HSE06 on r2SCAN geometries run on amorphous InGaZnO4 of low density (5.53 g/cm³), Zn atom (bonded to 5 O; 2.72 Å from the defect) at interstitial H (charge -1; as H on metal; nearest metals Zn at 1.7 Å, Zn at 1.9 Å, Zn at 2.1 Å, Ga at 2.7 Å and Zn at 2.7 Å) (remark: such values missed their lab check; a learned potential made the glass; usually not the lowest form at this charge) finished: quadrupole coupling C_Q of ⁶⁷Zn = -21.2 MHz
DFT (r2SCAN) run on a-GaZnO (Ga:Zn = 1:2), Zn atom (bonded to 4 O; 3.96 Å from the defect) at an O vacancy holding two H (charge 0; as two H on metals; the missing O was bonded to 2 Ga and 1 Zn; nearest metals Ga at 1.8 Å, Zn at 2.0 Å, Zn at 2.5 Å, Zn at 2.6 Å and Zn at 3.5 Å) (remark: such values missed their lab check; a learned potential made the glass; includes a lasting rearrangement of the glass) finished: quadrupole coupling C_Q of ⁶⁷Zn = 30.3 MHz, field-gradient asymmetry η = 0.39
DFT (r2SCAN) run on a-GaZnO (Ga:Zn = 1:5), Zn atom (bonded to 4 O; 3.09 Å from the defect) at interstitial H (charge +1; as a hydroxyl; nearest metals Ga at 2.3 Å, Zn at 2.6 Å, Ga at 2.7 Å, Zn at 2.9 Å and Zn at 3.1 Å) (remark: such values missed their lab check; a learned potential made the glass) finished: quadrupole coupling C_Q of ⁶⁷Zn = -22.6 MHz, field-gradient asymmetry η = 0.46
DFT (r2SCAN) run on a-GaZnO (Ga:Zn = 2:1), Zn atom (bonded to 4 O at 1.93 to 2.15 Å), pristine, quenched model 2 (remark: such values missed their lab check; a learned potential made the glass) finished: quadrupole coupling C_Q of ⁶⁷Zn = 24.9 MHz, field-gradient asymmetry η = 0.10
DFT (r2SCAN) run on non-crystalline In–Ga–Zn oxide with [In]:[Ga]:[Zn] = 1:3:6, Zn atom (bonded to 3 O and 1 H; to 4 O without the defect; 1.65 Å from the defect) at interstitial H (charge -1; as H on metal; nearest metals Zn at 1.6 Å, Zn at 1.6 Å, In at 2.7 Å, Zn at 3.1 Å and Zn at 3.2 Å) (remark: such values missed their lab check; a learned potential made the glass; usually not the lowest form at this charge; includes a lasting rearrangement of the glass) finished: quadrupole coupling C_Q of ⁶⁷Zn = -12.9 MHz, field-gradient asymmetry η = 0.55
DFT (r2SCAN) run on non-crystalline In–Ga–Zn oxide with [In]:[Ga]:[Zn] = 1:1:2, Zn atom (bonded to 4 O; 3.61 Å from the defect) at interstitial H (charge -1; as a hydroxyl; nearest metals Zn at 2.4 Å, Zn at 2.4 Å, Zn at 2.5 Å, Ga at 2.8 Å and In at 3.0 Å) (remark: such values missed their lab check; a learned potential made the glass; it may ionize in a larger cell; metals trap two of the electrons, and in HSE06 such forms are almost never as stable as charge +1) finished: quadrupole coupling C_Q of ⁶⁷Zn = 13.3 MHz, field-gradient asymmetry η = 0.72
DFT (r2SCAN) run on non-crystalline In–Ga–Zn oxide with [In]:[Ga]:[Zn] = 4:2:3, Zn atom (bonded to 5 O; 3.88 Å from the defect) at an O vacancy (charge +2; the missing O was bonded to 1 In, 1 Ga and 2 Zn; nearest metals Zn at 2.3 Å, Zn at 2.3 Å, Ga at 2.9 Å, Ga at 3.2 Å and In at 3.7 Å) (remark: such values missed their lab check; a learned potential made the glass; includes a lasting rearrangement of the glass) finished: quadrupole coupling C_Q of ⁶⁷Zn = 7.1 MHz, field-gradient asymmetry η = 0.87
LAK on r2SCAN geometries run on a-GaZnO (Ga:Zn = 1:1), Zn atom (bonded to 4 O; 3.08 Å from the defect) at an O vacancy (charge +2; the missing O was bonded to 2 Ga and 1 Zn; nearest metals Ga at 1.9 Å, Ga at 2.0 Å, Zn at 2.2 Å, Zn at 3.1 Å and Ga at 3.2 Å) (remark: such values missed their lab check; a learned potential made the glass; the sign means little, as η is near 1) finished: quadrupole coupling C_Q of ⁶⁷Zn = -24.4 MHz
DFT (r2SCAN) run on non-crystalline In–Ga–Zn oxide with [In]:[Ga]:[Zn] = 10:1:1, Zn atom (bonded to 5 O; 3.30 Å from the defect) at interstitial H (charge -1; as H on metal; nearest metals In at 1.9 Å, In at 2.0 Å, Ga at 2.8 Å, Ga at 3.0 Å and In at 3.1 Å) (remark: such values missed their lab check; a learned potential made the glass; usually not the lowest form at this charge) finished: quadrupole coupling C_Q of ⁶⁷Zn = -20.9 MHz, field-gradient asymmetry η = 0.72
HSE06 on r2SCAN geometries run on amorphous In-Zn oxide (In:Zn = 1:3), Zn atom (with a share of the trapped electrons; neighbours O at 1.98, 2.06 and 2.15 Å; nearest metal Zn at 2.44 Å; 1.75 Å from the defect) at an O vacancy holding one H (charge -1; as H on metal; the missing O was bonded to 4 Zn; nearest metals Zn at 1.3 Å, Zn at 1.7 Å, Zn at 1.7 Å, Zn at 2.8 Å and In at 3.3 Å) (remark: such values missed their lab check; a learned potential made the glass; it may ionize in a larger cell; metals trap two of the electrons, and in HSE06 such forms are almost never as stable as charge +1; includes a lasting rearrangement of the glass) finished: quadrupole coupling C_Q of ⁶⁷Zn = -23.6 MHz, field-gradient asymmetry η = 0.36
DFT (r2SCAN) run on non-crystalline In–Ga–Zn oxide with [In]:[Ga]:[Zn] = 2:1:1, Zn atom (bonded to 3 O; to 4 O without the defect; 1.79 Å from the defect) at an O vacancy (charge 0; the missing O was bonded to 3 In and 1 Zn; nearest metals Zn at 1.8 Å, In at 1.9 Å, In at 2.1 Å, In at 2.2 Å and In at 3.6 Å) (remark: such values missed their lab check; a learned potential made the glass; includes a lasting rearrangement of the glass) finished: quadrupole coupling C_Q of ⁶⁷Zn = -18.7 MHz, field-gradient asymmetry η = 0.60
LAK on r2SCAN geometries run on amorphous In-Zn oxide (In:Zn = 1:5), Zn atom (bonded to 4 O; to 5 O without the defect; 2.03 Å from the defect) at an O vacancy holding one H (charge +1; as H on metal; the missing O was bonded to 4 Zn; nearest metals Zn at 2.0 Å, Zn at 2.1 Å, Zn at 2.2 Å, Zn at 2.6 Å and Zn at 3.6 Å) (remark: such values missed their lab check; a learned potential made the glass; includes a lasting rearrangement of the glass) finished: quadrupole coupling C_Q of ⁶⁷Zn = 14.9 MHz